First-principles data

Task: estimate the DFT-HSE06 result for Ni3Co [P63/mmc] (-1.2% biaxial strain in the (0001) plane).
Answer: total magnetic moment per atom 1.08 μ_B/atom
Experiment gives unstrained Co0.25Ni0.75 (alloy, fcc, Fm-3m) a saturation moment per atom of 0.876 μB (298 K).

Task: estimate the DFT-PBEsol result for V2CoAuNi8 [P-4m2].
Answer: total magnetic moment per atom 0.12 μ_B/atom

Task: estimate the mBEEF result for tetragonal TiMnFe2Ir2Al2 [P-4m2, tetragonal].
Answer: total magnetic moment per atom 0.89 μ_B/atom

Q: What does PBEsol+SOC give for orthorhombic Nb2CoAl3 [Cmmm, orthorhombic]?
A: The total magnetic moment per atom is 0.12 μ_B/atom.

Q: What does r2SCAN+rVV10 give for Mn5CoZn4 [P4/mmm]?
A: The total magnetic moment per atom is 1.99 μ_B/atom.

Task: estimate the DFT-PBEsol result for orthorhombic AuCuCoSn [Ama2, orthorhombic].
Answer: total magnetic moment per atom 0.25 μ_B/atom

Q: What does PBEsol+SOC give for UAgAl [P63/mmc]?
A: The total magnetic moment per atom is 0.80 μ_B/atom.

Q: What does PBEsol+SOC give for MoMnFeZn [F-43m] (-1.5% biaxial strain in the (001) plane)?
A: The total magnetic moment per atom is 0.22 μ_B/atom.

Q: What does DFT-HSE06 give for GdLa3O [P4/mmm]?
A: The total magnetic moment per atom is 0.00 μ_B/atom.

Task: estimate the TASK result for NpRh2Ge2 [I4/mmm].
Answer: total magnetic moment per atom 0.92 μ_B/atom

Task: estimate the DFT (LDA) result for cubic KMnCl3 (at 2 GPa).
Answer: total magnetic moment per atom 0.00 μ_B/atom

Task: estimate the DFT-PBEsol result for tetragonal Rb2FeF5 [P4/mmm, tetragonal] (-1.5% axial strain in the [001] direction).
Answer: total magnetic moment per atom 0.00 μ_B/atom